Simulation summary

## diamond-cubic Ge (Fd-3m), interstitial Co, at the measured lattice, charge +1, spin 1, about Td symmetry, nucleus: Ge with 4 Ge at 2.44 to 2.45 Å, 4.98 Å from the atom with the most spin, mean of 4 alike
HSE06 results
remark: the isotropic part lacks core polarization
⁷³Ge A-tensor principal component with the smallest absolute value: 1.15 MHz
intermediate-magnitude principal value of the ⁷³Ge hyperfine tensor: 1.15 MHz
largest-magnitude principal value of the ⁷³Ge hyperfine tensor: 1.23 MHz

## gaseous MnCp(CO)(CNMe), name: carbonyl(cyclopentadienyl)(methyl isocyanide)manganese
ωB97M-V//ωB97X-D3(BJ) results
remark: spin-contaminated
Mn 3d character of the excess-electron orbital in the relaxed anion: 60 %
C 2p character of the excess-electron orbital in the relaxed anion: 24 %
O 2p character of the excess-electron orbital in the relaxed anion: 13 %
r.m.s. radius of the attached electron's orbital in the geometry-optimised anion: 1.5 Å

## diffusion of the pair of substitutional P and a vacancy on Si sites along the Σ5 (310)[001] symmetric tilt grain boundary in fluorite CoSi2
r2SCAN results
remark: not checked against measurements; a path might leave an antisite behind; a lower path may exist
migration barrier along [001]: 2.39 eV
migration barrier along the easiest direction, referenced to bulk: 0.39 eV
migration barrier in the easiest direction minus the bulk's, plus the segregation energy: -1.51 eV

## monoclinic hafnium oxide (P2_1/c), Sc-on-Hf substitution paired with a C-on-O substitution, ground-state configuration in each charge state
HSE06 results
remark: not checked against measurements
V_rel (q = +3, EF = VBM): 4.6 Å3
relaxation volume in charge state +3 with the Fermi level at the conduction band minimum: 4.8 Å3
rate of change of the formation energy with equibiaxial tensile strain in (001), charge +3, Fermi level at the top of the valence band: -73 meV/%
slope of defect formation energy vs. tensile strain, uniaxial stress along [100], charge +3, Fermi level at the valence band edge: 24 meV/%

## Be-substituted Si3Ge (P-4m2, 2.08% of Si atoms replaced, dopant density 7.5×10²⁰ cm⁻³), long-range-ordered alloy, q = 0 dopant with periodic images, nearest neighbors 2 Si and 2 Ge, r2SCAN lattice of the undoped host, site point group mm2, no SOC
TASK on r2SCAN geometries results
remark: not checked against measurements; another form is close in energy, and other methods may prefer it
separation above the conduction band edge of the valley at 0.33 of the way from Γ to Z, undoped host: 0.254 eV
change on doping in the energy of the conduction valley at 0.33 of the way from Γ to Z relative to the band edge: 0.003 eV

## SiO2 on GaN(1-100), Si atom (bonded to 1 H at 1.44 Å and 3 O at 1.58 to 1.63 Å; bonded to the added H; 1.9 Å into the amorphous SiO2 from the interface) at an N vacancy with added 2 H (charge +1; 0.3 Å into the amorphous SiO2 from the interface) in a stack
r2SCAN ΔSCF on HSE06 geometries results
remark: atoms' shifts narrowly missed their lab check; one small model of the interface; atoms move off their sites; a lower structure may be missing; the frozen core made Si's shifts 12% too large in test molecules
Si 2p chemical shift relative to the same atom in the absence of the defect: 0.40 eV

## reaction [CoCl2]2(g) + 8 SiHCl3(g) → Co2Si(s) + 7 SiCl4(g) + 4 H2(g)
rev-vdW-DF2 results
remark: this method missed its lab check, putting depositions too far uphill
reaction energy (electronic): -5.72 eV
reaction free energy at 200 °C with each gas at 1 bar: -5.85 eV
reaction free energy at 300 °C with each gas at 1 bar: -5.85 eV
reaction free energy at 400 °C with each gas at 1 bar: -5.84 eV

## 3C-silicon carbide (F-43m), interstitial P atom, N_defect = 1e20 cm^-3, charge state +1, free-carrier scattering omitted
PBEsol (partly with r2SCAN force constants) + T-matrix and Boltzmann transport results
remark: the same calculation in r2SCAN missed its lab check on dopants that give free carriers; the defect's scattering is probably a little low; from a small supercell, whose images affect the defect strongly
mean phonon-defect scattering rate τ⁻¹ at a frequency of 2 THz: 0.88 ns⁻¹
mean phonon-defect scattering rate τ⁻¹ at a frequency of 3 THz: 6.6 ns⁻¹
mean phonon-defect scattering rate τ⁻¹ at a frequency of 4 THz: 46 ns⁻¹
mean phonon-defect scattering rate τ⁻¹ at a frequency of 6 THz: 330 ns⁻¹
mean phonon-defect scattering rate τ⁻¹ at a frequency of 8 THz: 210 ns⁻¹
mean phonon-defect scattering rate τ⁻¹ at a frequency of 12 THz: 140 ns⁻¹

## bilayer of GaSe-type GaInSe2 (Se-In-Ga-Se from the bottom) on GaSe-type GaInSe2 (Se-Ga-In-Se from the bottom) in AbbA AbbA stacking, bottom-up stacking notation, uppercase anions
r2SCAN+rVV10 results
remark: not checked against measurements
energy referenced to the AbbA BccB configuration: 71.39 meV per unit cell
vertical separation between the closest atomic planes of neighboring layers: 3.851 Å

## gas-phase conversion of SnH3Cl to SnH4 via protonolysis by H2 with release of HCl
transition-state theory with Eckart tunneling on ωB97M-V//ωB97X-D3(BJ) results
remark: this method missed its lab check on rates
decadic logarithm of the reaction rate constant in cm³ per molecule per second at 100 °C in the high-pressure limit: -38.3
decadic logarithm of the reaction rate constant in cm³ per molecule per second at 200 °C in the high-pressure limit: -32.6
decadic logarithm of the reaction rate constant in cm³ per molecule per second at 300 °C in the high-pressure limit: -28.9
decadic logarithm of the reaction rate constant in cm³ per molecule per second at 400 °C in the high-pressure limit: -26.2

## HI(ads) → H(ads) + I(ads) on Ir(111) at 7.8 nm⁻² Cl precoverage, lateral cell area: 1.03 nm²
RPBE//rev-vdW-DF2 results
remark: the search may have missed a lower arrangement of the layer; any barrier to entering the layer is left out
ETS relative to the gas-phase reactant: 0.86 eV

## H/Si(001)-(2×1) (fully covered apart from the reacting sites), band of the antisymmetric Ge-H stretch of GeH3 bonded to Ge (2 modes per cell) at the reacting site after the step Ge2H6(g) → Ge2H5* + H* (at the two atoms of one dimer (bare Ge and bare Ge)), A_cell = 2.4 nm²
PBEsol results
remark: the product may have lower forms
intensity-weighted mean harmonic frequency: 2089 cm-1

## excess Nb atom in non-crystalline Ru46W28N26, relaxation started from the biggest holes in the network, averaged over sites
PBEsol on r2SCAN geometries results
remark: the same calculation in r2SCAN missed its lab check; a learned potential made the glass; the glass settled further at some sites; single hops understate the barrier to diffusion
activation energy of the lowest-barrier elementary jump: 1.19 eV

## bare monoclinic ZrO2(001), ordered monolayer of the thiol C10H5F17S (R-SH → RS* + H*, R = 1H,1H,2H,2H-perfluorodecyl, H* on a surface anion)
rev-vdW-DF2 results
remark: this kind of calculation missed its lab check; at one density or more, includes a rearrangement of the surface
optimal packing density among 1.86, 2.48 and 3.73 (lowest energy per molecule): 1.86 molecules/nm²

## amorphous Na2Si2O5, one H2O molecule, at one cell's bottleneck, in a ring of 4 Na, 2 Si and 6 O atoms, centred 0.4 Å from the nearest atom of the undisturbed glass, closest contact H to O 1.60 Å, at the transition state
r2SCAN+rVV10 results
remark: a learned potential made the glass; bonds of the glass change; for the intact gas, which may also react with the glass; a lower path may be missing
net charge of the molecule from Bader analysis: -0.08 e
greatest distance between bonded atoms of the molecule: 0.989 Å
max. atomic displ. (host atoms): 1.77 Å
E_strain (glass): 0.96 eV

## amorphous phase of In-Ga-Zn-O with 1:3:2 cation stoichiometry, O atom (bonded to 1 Ga and 3 Zn; 3.48 Å from the defect) at an O vacancy holding one H (charge +1; as H on metal; the missing O was bonded to 2 Ga and 1 Zn; nearest metals Ga at 1.8 Å, Zn at 2.0 Å, Ga at 2.8 Å, Zn at 3.3 Å and Ga at 3.5 Å)
r2SCAN results
remark: such values missed their lab check; a learned potential made the glass; includes a lasting rearrangement of the glass
¹⁷O QCC (C_Q): 4.34 MHz
asymmetry ηQ of the quadrupole coupling tensor: 0.41

## beta-gallium oxide, Li-on-Ga substitution paired with a Be-on-Ga substitution, charge 0, spin 1/2, on the Ga site with 4 O at a mean 1.84 Å and the Ga site with 4 O at a mean 1.84 Å, about C1 symmetry, nucleus: Ga with 6 O at 1.94 to 2.09 Å, 3.23 Å from the atom with the most spin
DD-PBE0 on HSE06 geometries results
remark: the isotropic part lacks core polarization
gallium-69 contact hyperfine constant: -19.1 MHz
⁶⁹Ga anisotropic hyperfine parameter b (A∥ = a + 2b): 0.39 MHz

## W(NtBu)2(NMe2)2 adsorbed on a free monolayer of WSe2, non-dissociative adsorption, θ = 0.66 nm⁻²
r2SCAN+rVV10 results
distortion energy of the surface on adsorption: 0.00 eV
adsorbate distortion energy: 0.01 eV
interaction energy of adsorbate and substrate frozen in their adsorbed geometries: -0.82 eV
E_ads,nl (nonlocal dispersion part of the adsorption energy): -0.70 eV

## SiO2-on-Si3N4 structure, regular Si atom (as a self-trapping site) (charge -2; 1.0 Å into the amorphous Si3N4 from the interface; nearest its centre are Si at 0.0 Å, O at 1.6 Å and O at 1.6 Å) in a stack
PBEsol on HSE06 geometries results
remark: atoms' shifts narrowly missed their lab check; one small model of the interface; a lower structure may be missing
change in Si 2p binding energy on introducing the defect (initial-state model, single atom, lower in value of 2 kinds of site 3.0 Å from the defect centre): -2.38 eV
defect-induced initial-state Si 2p binding-energy shift for one atom 3.0 Å from the defect center (higher-valued of 2 site types at that distance): -0.90 eV
defect-induced initial-state ΔEB(N 1s) for one atom at a distance of 3.1 Å from the defect center: -1.04 eV
defect-induced initial-state ΔEB(Si 2p) for one atom at a distance of 3.1 Å from the defect center: -1.77 eV
defect-induced initial-state ΔEB(O 1s) for one atom at a distance of 3.3 Å from the defect center: -0.94 eV
defect-induced initial-state ΔEB(O 1s) for one atom at a distance of 3.4 Å from the defect center: -1.11 eV

## GaAs(100)-(2×2), ending in As dimers with one H each, surface As atom (bonded to 2 Ga and As; 0.2 Å below the adsorbate-free surface's top heavy atom) beside reacted SiMe3(NMe2) (turned into C5H16NSi (with H from the slab, with no bond to the surface)), adsorption density 0.78 nm⁻²
r2SCAN ΔSCF on r2SCAN+rVV10 geometries results
remark: its lab check passed, but had no case like this; other products may be lower
As 3d5/2 binding energy shift relative to the substrate peak: -0.22 eV
As 3d5/2 CLS in the initial-state approximation, relative to the substrate peak: -0.27 eV
core-hole screening contribution to the As 3d5/2 BE shift relative to the substrate signal: 0.05 eV

## amorphous In-Ga oxide (In:Ga = 2:1), O atom (bonded to 4 In at 2.10 to 2.27 Å), defect-free, quenched sample 7
r2SCAN results
remark: such values missed their lab check; a learned potential made the glass
¹⁷O QCC (C_Q): 1.88 MHz
asymmetry ηQ of the quadrupole coupling tensor: 0.65

## BN (F-43m), interstitial N, net spin 1 μB at charge 0 and 0 μB at charge -1
r2SCAN + one-dimensional multiphonon theory with HSE06 coupling results
remark: the carrier changes its orbital on the way; from an extrapolated curve; other routes probably dominate; such values missed their lab check badly, and real capture can be far faster
hole capture cross-section σp at 300 K via direct multiphonon emission, defect charge q = -1 before capture: 4.3e-20 cm²

## gas-phase conversion of MoOF4 to MoO(OOH)F3 via protonolysis by H2O2 with release of HF
CCSD(T)//ωB97X-D3(BJ) results
remark: the same calculation in ωB97M-V missed its lab check on transition metals' reaction enthalpies
ΔH_rxn at 298 K: -3.6 kJ mol⁻¹

## the reaction CH3CH2I* → CH3CHI* + H* on Rh(111) precovered with 1.9 acac per nm², 1.57 nm² cell, acac: acetylacetonate
RPBE//rev-vdW-DF2 results
reverse Ea relative to isolated adsorbed products: 0.76 eV